SnSi2Ge3 [P3m1, no. 156] / DFT (PBEsol) / energy of formation: 0.1 eV per atom
CuSnS3 [R-3, no. 148] / DFT-LDA / density of states within about 0.2 eV of the Fermi level: 0.691 states/eV per atom